Computed values

HSE06 run on ZnS [P3m1, No. 156], silicon incorporated on the sulfur sublattice (site 6 of 8), 1-in-24 replacement (remark: doubtful: it includes the strain energy of another functional's geometry) finished: energy of substitution = 5.0 eV
r2SCAN run on Ba₂SrTaO₆ [C2/m, No. 12], (010) facet, d_slab = 12.1 Å finished: WF = 5.3 eV
rVV10 run on Nb₂Mo₂S₅Se₃ [P1, No. 1], tellurium incorporated on the selenium sublattice (site 1 of 3), 1-in-6 replacement finished: density of states within about 0.4 eV of the Fermi energy = 0.614 states/eV per atom
r2SCAN run on HfZrGe2O8 [Pm], neutral H interstitial, 24-atom cell finished: displacement d_max of the most displaced host atom = 0.227 Å
MACE-MPA-0 (machine-learned potential) run on Sc₃S₂ [R-3m, No. 166] finished: volume = 20 Å³ per atom
r2SCAN run on Pt₃Pd₅ [R-3m, No. 166], neutral missing platinum atom, 32-atom simulation cell, Pt-rich chemical potentials finished: ΔEf = 1.4 eV
mBJ run on Rh₂P₂SeS [P2₁, No. 4] finished: median of the energy distribution of optical transitions = 3.743 eV
LDA run on IrAl₃ [Pnma, No. 62] (remark: doubtful: it includes the strain energy of another functional's geometry) finished: formation energy = -0.7 eV/atom